Simulation summary

Calculations on Mn<sub>4</sub>O<sub>15</sub>Sr<sub>7</sub> (P2<sub>1</sub>/c, No. 14) (temperature: 600 K) with r2SCAN+U yield a median free path of the heat carriers of 6.6 nm, a median phonon group velocity (heat-carrying modes) of 2.9 km s⁻¹ and a median phonon lifetime (heat-carrying modes) of 2.3 ps.
With DFT (r2SCAN), we obtain for half-Heusler ScNiBi (F-43m) (at 300 K) a median free path of the heat carriers of 69 nm, a median phonon group velocity (heat-carrying modes) of 2.3 km s⁻¹ and a median phonon lifetime (heat-carrying modes) of 27 ps.
With DFT (r2SCAN), we obtain for ordered Mg<sub>2</sub>Ge<sub>0.5</sub>Si<sub>0.5</sub> (P4/mmm, No. 123) (temperature: 600 K) a median free path of the heat carriers of 9.5 nm, a median phonon group velocity (heat-carrying modes) of 3.2 km s⁻¹ and a median phonon lifetime (heat-carrying modes) of 2.9 ps.
Calculations on MgNiO<sub>2</sub> (R-3m, No. 166) (temperature: 300 K) with r2SCAN+U yield a median free path of the heat carriers of 44 nm, a median phonon group velocity (heat-carrying modes) of 4.5 km s⁻¹ and a median phonon lifetime (heat-carrying modes) of 9.4 ps.
With DFT (r2SCAN), we obtain for MgNb4O10 (P1) (at 300 K) a median free path of the heat carriers of 47 nm, a median phonon group velocity (heat-carrying modes) of 3.6 km s⁻¹ and a median phonon lifetime (heat-carrying modes) of 11 ps.
Calculations on CdInSSb (R3m, No. 160) (temperature: 600 K) with r2SCAN+rVV10 yield a median free path of the heat carriers of 51 nm, a median phonon group velocity (heat-carrying modes) of 1.8 km s⁻¹ and a median phonon lifetime (heat-carrying modes) of 26 ps.
With DFT (r2SCAN), we obtain for AgIrO<sub>6</sub>Te (P-31c, No. 163) (temperature: 600 K) a median free path of the heat carriers of 12 nm, a median phonon group velocity (heat-carrying modes) of 2.3 km s⁻¹ and a median phonon lifetime (heat-carrying modes) of 5.5 ps.
With DFT (r2SCAN), we obtain for beta-RuP4 (P-1) (at 600 K) a median free path of the heat carriers of 55 nm, a median phonon group velocity (heat-carrying modes) of 4.3 km s⁻¹ and a median phonon lifetime (heat-carrying modes) of 11 ps.
With DFT (r2SCAN), we obtain for trigonal F<sub>6</sub>GeRb<sub>2</sub> (temperature: 300 K) a median free path of the heat carriers of 4.9 nm, a median phonon group velocity (heat-carrying modes) of 1.7 km s⁻¹ and a median phonon lifetime (heat-carrying modes) of 3.1 ps.
Calculations on O<sub>3</sub>Rh<sub>2</sub>(II) (temperature: 300 K) with DFT (r2SCAN) yield a median free path of the heat carriers of 130 nm, a median phonon group velocity (heat-carrying modes) of 3.8 km s⁻¹ and a median phonon lifetime (heat-carrying modes) of 28 ps.
Calculations on AgBaO<sub>3</sub>Y (P2<sub>1</sub>/m, No. 11) (temperature: 300 K) with DFT (r2SCAN) yield a median free path of the heat carriers of 28 nm, a median phonon group velocity (heat-carrying modes) of 2.0 km s⁻¹ and a median phonon lifetime (heat-carrying modes) of 14 ps.
With DFT (r2SCAN), we obtain for CW<sub>2</sub> (Pbcn, No. 60) (temperature: 300 K) a median free path of the heat carriers of 55 nm, a median phonon group velocity (heat-carrying modes) of 2.0 km s⁻¹ and a median phonon lifetime (heat-carrying modes) of 35 ps.